Simulation summary

1. Sr2Cu3O4Br2 (I4/mmm), -0.5% uniaxial strain along [001]: r2SCAN meta-GGA density of states within about 0.4 eV of the Fermi level 0.179 states/eV per atom, spin polarisation near the Fermi level 14.74 %, largest spin moment on one atom 0.624 μB
2. N$_{8}$TeWZn$_{6}$ (Pm, #6), -1.2% [001] uniaxial strain: DFT (PBEsol) volume 12.3 Å³ per atom